First-principles data

According to DFT (r2SCAN), CdCuGaS<sub>3</sub> (I-42d) has a ΔE<sub>f</sub> of -0.72 eV per atom. According to r2SCANh, As<sub>32</sub>Be<sub>15</sub>InSi<sub>16</sub> (I-4) has a volume per atom of 19.1 Å3/atom. According to DFT (r2SCAN), TiNi6Ge (P4/mmm) has a compression modulus of 214 GPa. According to DFT (r2SCAN), Ru<sub>4</sub>TaZn<sub>3</sub> (P4/mmm) (non-spin-polarized) has a volume per atom of 13.9 Å3/atom. According to hybrid DFT (HSE06), orthorhombic potassium metaaluminate has a magnetic moment of 0.00 Bohr magnetons per atom. According to DFT (r2SCAN), InNaS<sub>2</sub> (R-3m) has a formation energy E<sub>f</sub> of the most favorable swap defect between two different elements of 1.45 eV. According to hybrid DFT (HSE06), KLaSe4 (P4/nbm) has a calculated lowest direct bandgap of 2.24 eV and a calculated electronic band gap E<sub>g</sub> with SOC included of 1.57 eV. According to hybrid DFT (HSE06), GeO<sub>5</sub>PV (P-1) has a calculated VBM–CBM gap of 3.01 eV.